formula, space group, functional, result, experimental value
cesium silver gallium fluoride (Cs2AgGaF6), "P6_3mc, No. 186", r2SCAN+rVV10, density 5.43 g cm⁻³; E_hull (compound itself excluded from the hull) 8 meV per atom; cohesive energy Ec 4.05 eV per atom, -
Li2WO4, I-4, DFT-r2SCAN, density 5.97 g cm⁻³; cohesive energy Ec 5.57 eV per atom, -
SrMg2In2, I4/mmm, DFT-PBEsol, density 4.43 g cm⁻³; DOS at EF 0.55 per eV per atom, -
CaBeSiO4, "I-4, No. 82", DFT-r2SCAN, density 2.92 g cm⁻³; E_hull (compound itself excluded from the hull) 25 meV per atom; cohesive energy Ec 6.31 eV per atom, -
zirconium molybdenum silicide (ZrMoSi), "Pnma, No. 62", DFT-r2SCAN, density 7.07 g cm⁻³; cohesive energy Ec 6.09 eV per atom; DOS at EF 0.42 per eV per atom, -
NbSeBr, "C2/m, No. 12", r2SCAN+D4, density 5.62 g cm⁻³; E_hull (compound itself excluded from the hull) 157 meV per atom, -
calcium gold zinc phosphide (CaAuZn2P2), "P6_3/mmc, No. 194", r2SCAN+rVV10, density 6.25 g cm⁻³; cohesive energy Ec 3.37 eV per atom; DOS at EF 0.112 per eV per atom, -
ytterbium copper arsenide (YbCuAs), "P6_3/mmc, No. 194", DFT-r2SCAN, density 9.06 g cm⁻³; E_hull (compound itself excluded from the hull) -17 meV per atom; cohesive energy Ec 3.89 eV per atom, -
strontium tin iodide (Sr3SnI8), "R-3m, No. 166", r2SCAN+rVV10, density 4.38 g cm⁻³; E_hull (compound itself excluded from the hull) 16 meV per atom; cohesive energy Ec 3.32 eV per atom, -
NaGe2Si4, "Cmcm, No. 63", r2SCAN+rVV10, density 3.35 g cm⁻³; E_hull (compound itself excluded from the hull) 100 meV per atom; cohesive energy Ec 4.03 eV per atom; DOS at EF 0.27 per eV per atom, -
Zr2Ti2Cu3 intermetallic, "P6/mmm, No. 191", DFT-PBE, density 6.89 g cm⁻³; E_hull (compound itself excluded from the hull) 27 meV per atom; cohesive energy Ec 4.92 eV per atom; DOS at EF 1.25 per eV per atom, -
GeClF, "P2_1/c, No. 14", r2SCAN+rVV10, density 3.34 g cm⁻³; E_hull (compound itself excluded from the hull) 16 meV per atom; cohesive energy Ec 3.66 eV per atom, -
BaS2 (barium disulfide), "I4/mcm, No. 140", r2SCAN+rVV10, density 4.09 g cm⁻³; E_hull (compound itself excluded from the hull) 25 meV per atom; cohesive energy Ec 4.46 eV per atom, "BaS2 (YbS2 type, C2/c): density = 3.84 g/cm³ (single crystal, X-ray density, X-ray diffraction)"
tetragonal zirconium oxide sulfide, "P4/nmm, No. 129", DFT-r2SCAN, density 5.60 g cm⁻³; E_hull (compound itself excluded from the hull) 29 meV per atom; cohesive energy Ec 6.58 eV per atom, ZrOS (phase not stated): density = 4.87 g/cm³
NaNbO3 (sodium metaniobate), "P-1, No. 2", DFT-r2SCAN, density 4.03 g cm⁻³; cohesive energy Ec 5.89 eV per atom, NaNbO3 (Pbcm): density = 4.57 g/cm³ (theoretical (X-ray) density)
Rh2HgBi3 intermetallic, "Fmm2, No. 42", DFT-PBE, density 12.67 g cm⁻³; E_hull (compound itself excluded from the hull) 74 meV per atom; cohesive energy Ec 3.27 eV per atom; DOS at EF 0.52 per eV per atom, -
BeAl2S4, I-4, r2SCAN+rVV10, density 2.40 g cm⁻³; E_hull (compound itself excluded from the hull) 8 meV per atom; cohesive energy Ec 4.63 eV per atom, -
PbNb2O6 (lead niobate), "P-3, No. 147", r2SCAN+rVV10, density 6.31 g cm⁻³; E_hull (compound itself excluded from the hull) 37 meV per atom; cohesive energy Ec 6.36 eV per atom, PbNb2O6 (phase not stated): density = 6.6 g/cm³ (298 K)
calcium germanide (Ca2Ge3), "P4/mbm, No. 127", DFT-r2SCAN, density 4.32 g cm⁻³; E_hull (compound itself excluded from the hull) 103 meV per atom; cohesive energy Ec 3.70 eV per atom; DOS at EF 0.38 per eV per atom, -
TiNb2Sn intermetallic, "P4_2/mmc, No. 131", DFT-r2SCAN, density 7.92 g cm⁻³; E_hull (compound itself excluded from the hull) 44 meV per atom; cohesive energy Ec 5.45 eV per atom; DOS at EF 1.15 per eV per atom, -
tetradymite Bi2Te2S, -, r2SCAN+D3, density 7.34 g cm⁻³; E_hull (compound itself excluded from the hull) -9 meV per atom, "density = 7.3 g/cm³ (tetradymite, natural mineral)"
bismuth indium sulfide (Bi3InS6), "R3m, No. 160", r2SCAN+rVV10, density 6.15 g cm⁻³; E_hull (compound itself excluded from the hull) 42 meV per atom; cohesive energy Ec 3.37 eV per atom, -
LiF (lithium fluoride), "P4_2/mnm, No. 136", DFT-r2SCAN, density 2.10 g cm⁻³; E_hull (compound itself excluded from the hull) 44 meV per atom; cohesive energy Ec 4.36 eV per atom, "LiF (Fm-3m): density = 2.64 g/cm³ (single crystal, 295.4 K), cohesive energy = 854.33 kJ/mol (298 K)"
CuHS, "Pmn2_1, No. 31", r2SCAN+D4, density 3.73 g cm⁻³; E_hull (compound itself excluded from the hull) 39 meV per atom, -